* Zr at the Mo/β-Si$_{3}$N$_{4}$ coincidence phase boundary, (110) plane of Mo against (0001) plane of β-Si$_{3}$N$_{4}$, ground-state solute site, one solute per 1.05 nm² of interface, lattice-matched at 15:2 surface cells with a 19.5° twist, Si$_{3}$N$_{4}$ strained by 3.6% and 1.5%: r2SCAN (remark: an idealized interface, with no sites tried inside the Si3N4) nearest N neighbour distance from the Zr solute 2.19 Å, nearest Mo neighbour distance from the Zr solute 2.79 Å, nearest Si neighbour distance from the Zr solute 3.01 Å, Bader partial charge of the Zr impurity atom 1.54 e, Zr solute Voronoi volume 16.6 Å^3